Al₄CaNa (No. 216) / r²SCAN / volume per atom: 21 Å³/atom
Co₂ScZr₃ (No. 67) / r²SCAN / volume per atom: 19 Å³/atom